Relaxed structures from a DFT study of a Ga vacancy near the interface of SiO2 on the polar faces of GaN

They can include metastable forms and reference structures, such as a clean host or a free molecule. Learned potentials proposed many of the starting structures, and made any amorphous part.

A periodic cell (Ga157H12N150O146Si66, charge -3), relaxed in HSE06:
531
Lattice="11.0371 11.4701 0 -11.9201 11.4701 0 0.483 -0.349 25.1699" pbc="T T T"
N -9.177 8.856 0.442
N 2.303 8.857 0.42
N -3.018 7.212 0.491
N -3.468 18.683 0.506
N -6.893 11.115 0.618
N 4.586 11.12 0.607
N -2.101 4.193 0.692
N 3.216 5.733 0.707
N 0.117 6.487 0.71
N -6.069 8.01 0.69
N 5.405 8.01 0.683
N -2.547 15.657 0.691
N -5.678 16.348 0.74
N 5.804 16.354 0.736
N 2.777 17.207 0.712
N -0.327 17.955 0.71
N -0.772 9.57 0.817
N -3.767 10.35 0.845
N 7.71 10.359 0.841
N 1.446 11.941 0.822
N 0.561 14.942 0.843
N -1.216 21.039 0.82
N -1.173 1.198 0.903
N 1 3.472 0.851
N -10.041 11.934 0.852
N -1.616 12.665 0.905
N -4.733 13.393 0.902
N 6.749 13.402 0.891
N -7.824 14.19 0.973
N 3.661 14.194 0.952
Ga -7.41 9.347 1.234
Ga 4.065 9.349 1.218
Ga -3.469 5.44 1.265
Ga 1.878 7.068 1.264
Ga -1.227 7.741 1.257
Ga -4.282 8.543 1.329
Ga 7.189 8.552 1.327
Ga -10.459 10.093 1.329
Ga 1.027 10.096 1.305
Ga -3.915 16.907 1.265
Ga 1.432 18.535 1.27
Ga -1.671 19.211 1.256
Ga -2.51 2.441 1.438
Ga 2.751 3.997 1.445
Ga -0.362 4.746 1.371
Ga 4.989 6.2 1.37
Ga -5.17 11.582 1.402
Ga 6.31 11.592 1.394
Ga -8.215 12.353 1.374
Ga 3.267 12.359 1.357
Ga -2.955 13.907 1.44
Ga 2.314 15.467 1.436
Ga -0.805 16.213 1.361
Ga 4.551 17.671 1.375
Ga 0.554 1.707 1.51
Ga -2.031 10.891 1.493
Ga 9.447 10.895 1.491
Ga 0.116 13.175 1.496
Ga -6.053 14.654 1.528
Ga 5.429 14.659 1.521
N 1.882 7.041 3.237
N -1.242 7.77 3.237
N -7.402 9.311 3.223
N 4.07 9.313 3.199
N -3.879 16.957 3.239
N 1.443 18.514 3.243
N -1.683 19.241 3.227
N -0.348 4.718 3.321
N -3.432 5.492 3.25
N 4.965 6.245 3.297
N -4.302 8.529 3.276
N 7.171 8.531 3.263
N 1.006 10.069 3.263
N 6.293 11.593 3.336
N -8.263 12.352 3.341
N 3.216 12.361 3.319
N -0.79 16.189 3.308
N 4.531 17.722 3.308
N 0.566 21.538 3.279
N 0.565 1.672 3.418
N 2.744 3.97 3.369
N -2.078 10.84 3.41
N 9.401 10.843 3.401
N -5.186 11.582 3.351
N 0.125 13.143 3.409
N -2.987 13.902 3.382
N 8.497 13.908 3.376
N -6.073 14.652 3.432
N 5.41 14.66 3.427
N 2.31 15.445 3.361
Ga 0.106 6.516 3.913
Ga -2.984 7.254 3.944
Ga -6.08 8.043 3.931
Ga 5.391 8.04 3.915
Ga 2.331 8.809 3.928
Ga -0.751 9.535 3.946
Ga 4.523 11.074 3.948
Ga -0.34 17.989 3.906
Ga -3.429 18.723 3.927
Ga 1.887 20.282 3.94
Ga -1.199 21.007 3.947
Ga 0.98 3.462 4.017
Ga -2.119 4.231 3.979
Ga 3.196 5.762 3.954
Ga -3.858 10.308 3.979
Ga 7.619 10.311 3.969
Ga -6.955 11.073 3.975
Ga -10.034 11.843 3.99
Ga 1.453 11.842 3.967
Ga -1.65 12.635 4.026
Ga 9.827 12.635 4.031
Ga -4.749 13.367 4.017
Ga 6.739 13.373 4.012
Ga -7.857 14.145 4.016
Ga 3.628 14.146 4.006
Ga 0.541 14.941 3.997
Ga -2.563 15.706 3.962
Ga -5.624 16.46 3.978
Ga 5.86 16.462 3.985
Ga 2.759 17.237 3.952
N 0.968 3.433 5.939
N -2.13 4.22 5.921
N 3.197 5.74 5.885
N 0.104 6.505 5.874
N -2.992 7.261 5.898
N -6.074 8.038 5.895
N 5.387 8.028 5.86
N 2.322 8.81 5.876
N -0.755 9.54 5.891
N -3.865 10.307 5.925
N 7.606 10.309 5.901
N -6.96 11.076 5.928
N 4.509 11.077 5.886
N -10.061 11.84 5.933
N 1.43 11.839 5.91
N -4.771 13.371 5.942
N 6.722 13.386 5.932
N 3.618 14.15 5.945
N 0.535 14.921 5.92
N -2.569 15.696 5.896
N -5.643 16.452 5.905
N 5.843 16.463 5.922
N 2.768 17.221 5.889
N -0.335 17.977 5.86
N -3.432 18.723 5.863
N 1.883 20.286 5.891
N -1.198 21.013 5.878
N -1.658 12.617 5.962
N 9.818 12.616 5.955
N -7.87 14.147 5.953
Ga -0.353 4.71 6.548
Ga 1.887 7.02 6.515
Ga -1.225 7.773 6.548
Ga 7.157 8.516 6.545
Ga 6.276 11.593 6.54
Ga -3.005 13.912 6.542
Ga -0.799 16.192 6.534
Ga 1.437 18.493 6.509
Ga -1.677 19.25 6.538
Ga 0.541 1.646 6.62
Ga 2.719 3.976 6.578
Ga -3.443 5.489 6.602
Ga 4.957 6.252 6.575
Ga -4.31 8.529 6.578
Ga -7.395 9.295 6.582
Ga 4.092 9.298 6.567
Ga 0.995 10.063 6.572
Ga -2.084 10.802 6.552
Ga 9.388 10.805 6.553
Ga -5.19 11.585 6.576
Ga -8.304 12.349 6.574
Ga 3.191 12.346 6.559
Ga 0.128 13.13 6.564
Ga 8.489 13.886 6.582
Ga -6.09 14.676 6.567
Ga 5.402 14.672 6.566
Ga 2.289 15.45 6.559
Ga -3.895 16.963 6.585
Ga 4.522 17.726 6.58
Ga 0.534 21.534 6.592
N 1.903 7.02 8.433
N 1.463 18.49 8.425
N 2.675 3.976 8.505
N -0.364 4.69 8.474
N 4.951 6.224 8.506
N -1.237 7.774 8.496
N -4.304 8.533 8.535
N 7.153 8.495 8.453
N -7.383 9.292 8.547
N 4.092 9.309 8.508
N 0.983 10.071 8.532
N -2.07 10.783 8.495
N 9.398 10.774 8.464
N -5.184 11.582 8.524
N 6.248 11.625 8.451
N -8.318 12.345 8.515
N 3.168 12.357 8.503
N 0.129 13.121 8.509
N -3.028 13.898 8.458
N 8.482 13.871 8.503
N -6.112 14.666 8.502
N 5.381 14.687 8.499
N 2.254 15.46 8.491
N -0.81 16.166 8.464
N -3.927 16.934 8.511
N 4.525 17.723 8.534
N -1.673 19.25 8.46
N 0.529 1.625 8.566
N -3.468 5.486 8.552
N 0.53 21.535 8.55
Ga 0.142 6.485 9.015
Ga -1.686 12.624 9.014
Ga -0.323 17.978 9.009
Ga -2.129 4.183 9.145
Ga 2.321 8.777 9.137
Ga 7.587 10.294 9.093
Ga -6.967 11.111 9.125
Ga 4.526 11.105 9.127
Ga -4.786 13.401 9.136
Ga -7.907 14.177 9.077
Ga 3.591 14.18 9.064
Ga -2.59 15.684 9.14
Ga 1.843 20.245 9.141
Ga 0.93 3.413 9.226
Ga 3.197 5.743 9.204
Ga -2.989 7.255 9.21
Ga -6.045 8.007 9.208
Ga 5.444 7.993 9.234
Ga -0.747 9.518 9.218
Ga -3.831 10.318 9.173
Ga 1.431 11.844 9.208
Ga 9.763 12.533 9.198
Ga 6.71 13.389 9.151
Ga 0.503 14.917 9.179
Ga -5.679 16.439 9.245
Ga 2.745 17.224 9.18
Ga -3.45 18.731 9.216
Ga -1.241 20.995 9.234
Ga -10.074 11.838 9.252
Ga 5.805 16.432 9.252
N 0.194 6.483 10.876
N 7.542 10.421 10.887
N -1.719 12.613 10.888
N 3.526 14.213 10.949
N -0.196 17.945 10.867
N -7.968 14.192 10.961
N -2.148 4.188 11.058
N 3.174 5.698 11.125
N 5.27 7.939 11.104
N 2.306 8.802 11.066
N -3.768 10.348 11.119
N -6.972 11.122 11.111
N 4.481 11.135 11.136
N 9.728 12.455 11.095
N -4.827 13.398 11.075
N 6.675 13.466 11.075
N -2.584 15.606 11.062
N 2.776 17.21 11.1
N -3.296 18.554 11.057
N 1.883 20.251 11.081
N 0.846 3.381 11.208
N -2.995 7.257 11.183
N -6.026 8.045 11.22
N 1.44 11.866 11.246
N 0.437 14.874 11.184
N -5.722 16.39 11.247
N -0.708 9.465 11.266
N -10.035 11.838 11.259
N 5.759 16.424 11.257
N -1.198 20.917 11.257
Ga 4.116 9.284 11.44
Ga -7.406 9.316 11.46
Ga -0.41 4.797 11.621
Ga 6.349 11.589 11.629
Ga -0.857 16.284 11.587
Ga -1.615 19.027 11.602
Ga -1.145 7.567 11.667
Ga -1.962 10.88 11.677
Ga -5.156 11.615 11.693
Ga -8.25 12.471 11.671
Ga 3.256 12.49 11.676
Ga -0.037 13.034 11.662
Ga 8.49 13.826 11.727
Ga -3.031 13.859 11.659
Ga -6.232 14.583 11.733
Ga 5.271 14.572 11.732
Ga 2.65 3.956 11.803
Ga -3.466 5.412 11.781
Ga 1.884 6.989 11.764
Ga 9.136 10.517 11.813
Ga 2.246 15.446 11.782
Ga -3.914 16.946 11.761
Ga 1.429 18.445 11.779
Ga 0.372 1.524 11.856
Ga 4.918 6.291 11.926
Ga -4.239 8.603 11.891
Ga 1.096 10.027 11.916
Ga 4.457 17.723 11.943
Ga 0.565 21.491 11.904
O -0.859 6.067 13.075
O -1.218 17.394 13.087
O -0.973 11.775 13.18
O -7.016 13.613 13.244
O 4.442 13.627 13.24
H 2.63 3.89 13.337
H 1.664 7.021 13.287
H 2.219 15.373 13.316
H 1.273 18.403 13.299
O 6.627 11.858 13.381
O -2.96 13.465 13.432
O -2.057 2.53 13.471
O 8.501 9.954 13.484
O -5.273 11.371 13.45
O -0.006 0.901 13.55
O -3.298 5.369 13.582
O -9.976 9.776 13.636
O 1.688 9.933 13.642
O -3.702 16.723 13.56
O -4.142 8.978 13.684
O 4.901 6.435 13.785
O 4.347 17.864 13.771
Si -2.087 12.397 14.246
Si -2.291 17.018 14.239
Si -1.906 5.728 14.277
Si 7.57 10.971 14.329
Si -1.278 1.456 14.402
Si -4.424 10.405 14.401
O -2.982 11.131 14.754
Si -6.98 13.973 14.835
Si 4.581 13.966 14.83
O -8.31 8.104 14.907
O 3.277 8.151 14.924
Si -9.099 9.513 14.932
Si 2.556 9.589 14.938
O 5.673 15.181 14.935
O -7.944 10.662 15.003
O 3.787 10.655 14.994
O -5.865 15.161 14.979
Si 4.088 6.769 15.123
O 8.686 11.899 15.061
O -1.795 15.731 15.072
Si 3.482 18.163 15.093
O -1.971 7.08 15.188
O -2.269 18.312 15.236
O -1.366 4.616 15.287
O -8.441 14.469 15.344
O 2.369 16.978 15.296
O 2.984 5.609 15.381
O 3.135 14.432 15.405
O 6.454 10.454 15.458
O -1.316 13.142 15.461
O -0.671 2.115 15.747
O -5.376 10.318 15.726
O 5.096 12.749 15.749
O 0.566 14.948 15.687
O -6.549 12.726 15.765
O 1.02 4.015 15.949
Si 5.045 11.134 15.902
Si 2.062 15.521 15.922
Si 2.608 4.189 16.011
Si -6.753 11.134 15.991
Si -1.003 14.657 15.955
O -4.114 5.935 16.055
O -4.47 17.333 16.08
Si -0.51 3.622 16.209
Si -5.093 15.823 16.23
Si 6.385 15.859 16.215
O 1.643 9.672 16.274
O 1.081 21.025 16.293
Si -2.979 7.058 16.435
Si -3.314 18.444 16.44
O -6.701 6.814 16.512
O 4.927 6.889 16.564
O 8.255 8.545 16.699
O -3.298 8.624 16.75
O -0.909 9.883 16.817
O -3.985 14.782 16.771
O 7.524 14.883 16.803
O -1.397 21.4 16.938
O -6.204 16.003 17.399
O 5.23 15.986 17.355
Si 0.573 9.615 17.454
Si -2.375 9.728 17.502
Si 9.041 9.69 17.547
O 4.65 10.788 17.45
O -7.214 10.852 17.519
O -1.517 14.769 17.511
O 2.148 15.683 17.508
Si 0.087 21.086 17.528
O 2.911 4.178 17.579
O -1.096 3.672 17.742
O -3.244 11.076 17.716
O -2.371 6.522 17.845
O 8.123 11.005 17.779
Si 4.845 17.487 17.843
Si 5.38 6.044 17.891
O -2.692 17.976 17.865
Si -3.046 14.705 18.092
Si -2.637 3.348 18.17
O 0.607 8.172 18.223
O 0.12 19.665 18.339
O -10.473 10.809 18.538
O 0.951 10.795 18.517
O 6.719 6.532 18.713
O -4.883 6.569 18.677
O -3.329 13.357 18.922
O 8.212 13.385 18.888
Si 2.351 16.389 18.918
O 3.637 17.375 18.906
Si 2.904 4.948 18.969
O 4.185 5.951 18.984
O -1.972 9.291 19.017
Si -6.974 11.322 19.042
Si 4.591 11.308 18.982
Si -3.835 11.834 19.033
Si -3.361 6.087 19.059
O 9.392 9.231 19.07
Si 7.657 11.879 19.075
O -3.469 15.898 19.115
Si -3.678 17.506 19.063
O -3.207 4.478 19.2
O 1.573 5.845 19.203
O -5.42 11.727 19.169
O 3.617 12.607 19.155
O 6.074 11.851 19.311
O -7.823 12.68 19.319
O 1.067 17.302 19.29
Si 1.045 7.336 19.546
Si 0.602 18.813 19.631
O 4.107 10.066 19.949
O 2.605 15.145 19.898
O 3.022 3.731 20.013
O -7.38 10.078 20.029
Si -10.635 11.382 20.047
Si 0.838 11.384 20.023
O 1.718 1.463 20.229
O 2.285 8.13 20.201
O 1.293 12.927 20.178
Si 2.794 13.573 20.181
Si -8.719 13.625 20.292
O 1.872 19.584 20.257
O -2.872 6.781 20.426
Si -1.937 10.176 20.375
Si 9.511 10.155 20.398
O -3.238 11.124 20.371
O 8.27 11.179 20.412
O 10.797 11.126 20.484
O -0.685 11.185 20.503
O -3.23 18.153 20.463
O -0.213 7.159 20.584
O -0.619 18.658 20.704
Si 2.942 9.429 20.904
Si -8.546 9.429 20.963
O 1.795 10.56 21.025
O -9.698 10.557 21.068
Si -1.656 7.427 21.271
Si -2.086 18.889 21.33
O -1.868 9.019 21.485
O -2.355 20.476 21.52
O 3.616 13.623 21.567
O -7.944 13.674 21.703
O 3.271 8.937 22.428
O -6.554 11.514 22.361
O 4.902 11.48 22.364
O -8.208 8.961 22.49
O -1.807 6.783 22.782
Si -7.081 12.944 22.83
Si 4.408 12.939 22.776
O -2.235 18.256 22.841
O -5.735 8.957 23.423
O 5.732 8.954 23.417
O 4.938 4.494 23.49
O -0.423 4.621 23.536
O 1.162 7.645 23.485
O 5.612 13.712 23.542
O 4.489 15.95 23.5
O -0.859 16.07 23.537
O 0.719 19.108 23.505
O -1.672 2.248 23.601
O -3.109 4.42 23.625
O 2.339 5.039 23.55
O -4.492 6.572 23.645
O 6.984 6.569 23.649
O -5.88 13.714 23.6
O -2.13 13.709 23.604
O -3.553 15.885 23.624
O 1.899 16.511 23.555
O 1.124 1.179 23.736
O 0.667 12.644 23.72
O 4.276 6.915 23.798
O -3.148 8.643 23.807
O 8.313 8.646 23.824
Si 2.324 8.703 23.75
O 1.688 10.207 23.842
Ga -5.878 10.693 23.807
O -1.575 10.658 23.841
Ga 5.603 10.69 23.808
O 9.903 10.664 23.837
O -4.134 11.222 23.819
O 7.343 11.225 23.81
O 3.845 18.381 23.802
Si 1.866 20.174 23.792
Ga 0.782 5.903 23.927
Si -2.936 7.059 23.916
O -9.839 10.194 23.88
O 3.233 12.56 23.898
Ga 0.335 17.364 23.928
Si -3.387 18.534 23.943
Si -1.68 3.781 24.042
O -8.221 12.49 23.959
Si -2.126 15.244 24.042
Ga -5.311 15.478 23.972
Ga 6.169 15.471 23.959
Ga -0.622 0.901 24.108
Si 3.784 5.383 24.086
Si -5.732 7.555 24.094
Si 5.74 7.553 24.09
Ga -1.072 12.367 24.108
Si 3.344 16.854 24.091
Si 1.878 11.758 24.234
Si -3.037 10.168 24.252
Si 8.441 10.174 24.251
Si -9.609 11.741 24.268
H 1.493 3.065 25.001
H -0.351 9.341 24.973
H -4.283 13.006 25.049
H 7.201 13.014 25.038
H 1.056 14.537 24.992
H -0.782 20.813 24.976
H -7.264 13.855 25.13
H 4.212 13.86 25.108
